DFT results

With DFT-r2SCAN, we obtain for the V_{Y}^{0} defect in a sheet of YHSe2 (32 atoms/cell) a vertical distance between the top and bottom atoms of 7.078 Å, a mean outward displacement of first-shell atoms from the defect site of -0.401 Å and a maximum displacement of a host atom from its unrelaxed position of 1.236 Å.

With DFT-PBEsol, we obtain for vanadium substituting for Ta in a sheet of Hf2TaS3Se3 (doped with 25% vanadium) a vertical distance between the top and bottom atoms of 3.089 Å, a mean dopant-site bond length (CN = 6) of 2.514 Å and a change in the in-plane area per atom of 0.561 %.

With DFT-r2SCAN, we obtain for the Va_{H}^{0} defect in a sheet of VSe2H (48 atoms/cell) a vertical distance between the top and bottom atoms of 3.378 Å, a mean outward displacement of first-shell atoms from the defect site of 0.089 Å and a maximum displacement of a host atom from its unrelaxed position of 0.089 Å.

With DFT-HSE06, we obtain for the Al_{Ge} defect in a sheet of GeO (doped with 25% aluminum) a vertical distance between the top and bottom atoms of 2.210 Å, a mean dopant-site bond length (CN = 3) of 1.791 Å and a change in the in-plane area per atom of 3.085 %.

With DFT-HSE06, we obtain for the S_{Se} defect (site 1 of 3) in a sheet of ordered WSe1.5Te0.5 (doped with 16.7% sulfur) a vertical distance between the top and bottom atoms of 3.727 Å, a mean dopant-site bond length (CN = 3) of 2.386 Å and a change in the in-plane area per atom of -0.491 %.

With DFT-r2SCAN, we obtain for the V_{Sn}^{0} defect (site 2 of 2) in a sheet of SnBiSbTe4 (28 atoms/cell) a vertical distance between the top and bottom atoms of 11.05 Å, a mean outward displacement of first-shell atoms from the defect site of -0.090 Å and a maximum displacement of a host atom from its unrelaxed position of 0.420 Å.

With DFT-r2SCAN, we obtain for the Sb_{Se} defect (3-fold site) in a sheet of ZrSe3 (doped with 8.33% antimony) a vertical distance between the top and bottom atoms of 6.756 Å, an average nearest-neighbor distance at the doped site of 2.555 Å and a change in the in-plane area per atom of -1.223 %.

Calculations on N substituting for O (site 2 of 2) in a sheet of MoO2Cl2 (12.5% N) with DFT-r2SCAN yield a vertical distance between the top and bottom atoms of 4.537 Å, an average nearest-neighbor distance at the doped site of 1.774 Å and a change in the in-plane area per atom of -0.012 %.

With r2SCAN+rVV10, we obtain for an atomically thin sheet of beta-H2CoO2 (3 layers thick) a vertical distance between the top and bottom atoms of 13.14 Å and an average layer spacing d_avg of 4.550 Å.

Calculations on the V_{Cu}^{0} defect in a sheet of CuF3 (32 atoms/cell) with DFT-HSE06 yield a vertical distance between the top and bottom atoms of 2.105 Å, a mean outward displacement of first-shell atoms from the defect site of 0.139 Å and a maximum displacement of a host atom from its unrelaxed position of 0.202 Å.

Calculations on a neutral Cl-on-Te antisite in a sheet of RhTeCl (36-atom cell) with DFT-r2SCAN yield a vertical distance between the top and bottom atoms of 2.774 Å, a mean outward displacement of first-shell atoms from the defect site of 0.001 Å and a maximum displacement of a host atom from its unrelaxed position of 0.218 Å.

Calculations on the Cr_{In}^{0} defect in a sheet of InCrS3 (20 atoms/cell) with DFT-r2SCAN yield a vertical distance between the top and bottom atoms of 5.953 Å, a mean outward displacement of first-shell atoms from the defect site of -0.374 Å and a maximum displacement of a host atom from its unrelaxed position of 0.622 Å.

With DFT-r2SCAN, we obtain for the V_{Se}^{0} defect (next to 1 Mo and 2 Nb) in a sheet of NbMo2Se6 (27 atoms/cell) a vertical distance between the top and bottom atoms of 3.493 Å, a mean outward displacement of first-shell atoms from the defect site of -0.069 Å and a maximum displacement of a host atom from its unrelaxed position of 0.140 Å.

With HSE06+D3, we obtain for an atomically thin sheet of BiSb3Se4Te2 in Cm, No. 8 (3 layers thick) (remark: doubtful: the cell may not be fully relaxed) a vertical distance between the top and bottom atoms of 27.20 Å and an average layer spacing d_avg of 9.991 Å.

Calculations on a neutral S vacancy (site 8 of 8) in a sheet of HfZr2TiS8 (36-atom cell) with DFT-r2SCAN yield a vertical distance between the top and bottom atoms of 3.127 Å, a mean outward displacement of first-shell atoms from the defect site of 0.365 Å and a maximum displacement of a host atom from its unrelaxed position of 0.383 Å.

With DFT-HSE06, we obtain for a neutral S-on-Se antisite in a sheet of Pt2S3Se (36-atom cell) a vertical distance between the top and bottom atoms of 2.822 Å, a mean outward displacement of first-shell atoms from the defect site of -0.008 Å and a maximum displacement of a host atom from its unrelaxed position of 0.039 Å.